DFT results

Calculations on Co3B2 in C2/m with r2SCAN meta-GGA (remark: the magnetic order is undecided) yield a largest atomic magnetic moment of 1.37 μ_B, a magnetisation μ0M of 0.74 T, an absolute spin polarisation at the Fermi level of 50 % and an energy advantage of parallel spin alignment over the best alternative arrangement of 2 meV per magnetic atom.
With r2SCAN+rVV10, we obtain for SnSe3 in P2 an atomic volume of 27 Å³/atom.
With r2SCAN+U, we obtain for Ti3V10O16 in P1 a formation enthalpy of -2.5 eV per atom.
Calculations on Cr2ZnGe in Fm-3m with r2SCAN meta-GGA yield a calculated band gap of 0.0 eV.
With derived from AFQMC on cohesion (with the RPA's size correction), we obtain for Zn2OS in I-42d a correlation energy contribution to cohesion of 1.37 eV per atom.
With r2SCAN meta-GGA, we obtain for ordered Ta0.5Nb0.5O2 in I4_1md a magnetization M of 0.0 μB per atom.
Calculations on V4ZnSi3 in I4/mcm with r2SCAN meta-GGA (remark: the magnetic order is undecided) yield a magnetization M of 0.0 μB per atom.
With r2SCAN meta-GGA, we obtain for Ba2CuInS4 in P2_1/c a calculated minimum direct band gap of 1.72 eV.